- Sr2PbO4 (space group Pbam), (011) surface: DFT (r2SCAN) surface energy per unit area 0.97 J/m2
- HgCd2O3 (space group C2/m): DFT (r2SCAN) K0 72 GPa
- trigonal ZrSn2O6 (space group P-31m), magnesium in an interstitial position: r²SCAN, against HSE06's band edges deepest defect transition level, from the nearer of the VBM and CBM 0.97 eV
- orthorhombic ZrGeTe4 (space group Cmc21): r²SCAN+rVV10 shear modulus of elasticity 20 GPa, elastic modulus 49 GPa
- rhombohedral Ho4Se3 (space group R-3m): r²SCAN+rVV10 crystal density 8.63 g/cm³, decomposition energy (negative if stable) 28 meV per atom, electronic density of states at the Fermi level N(EF) 0.38 per eV per atom
- tetragonal VMo2O6 (space group P42/mnm), neutral vacant oxygen site, oxygen-rich environment: DFT (r2SCAN) defect formation enthalpy ΔHf 5.20 eV
- rhombohedral DyBiSe3 (space group R3m): rev-vdW-DF2 formation energy per atom -1.11 eV per atom
- tetragonal LuGa3(NO2)4(NO3)16 (space group I-4), (110) facet: r²SCAN+rVV10 (remark: may be polar) surface energy per unit area 0.34 J/m2
- orthorhombic HgCd2Se2S (space group Cmc21): r²SCAN+rVV10 crystal density 6.21 g/cm³, decomposition energy (negative if stable) 29 meV per atom, cohesive energy per atom 2.53 eV per atom
- trigonal scandium tellurate (space group P321): G₀W₀@r²SCAN one-shot GW band gap 5.80 eV
- Na3OBr (space group Pm-3m): DD-RSH-CAM with spin-orbit coupling calculated bandgap difference (lowest direct − fundamental, DD-RSH-CAM) 0.00 eV
- PbZrO3 (space group Amm2): DFT (r2SCAN) crystal density 7.84 g/cm³, decomposition energy (negative if stable) 41 meV per atom, cohesive energy per atom 6.11 eV per atom [experimental value: PbZrO3 (Pbam): density 8.3 g/cm³]
- CdZnSi2P4 (space group I-4), Sn on P's site: the study of a defect (r²SCAN, against HSE06's band edges) mid-gap defect formation energy in the most favourable chemical-potential limit 1.76 eV
- tetragonal NaNdO2 (space group I41/amd), (101) facet: DFT (r2SCAN) surface energy per unit area 0.77 J/m2
- Hf2O (space group Pnnm): DFT (r2SCAN) crystal density 13.55 g/cm³, decomposition energy (negative if stable) 51 meV per atom, cohesive energy per atom 7.07 eV per atom, electronic density of states at the Fermi level N(EF) 0.25 per eV per atom
- LaCu3Ru4O12 (space group Im-3): DFT (r2SCAN) volume 10.4 Å³ per atom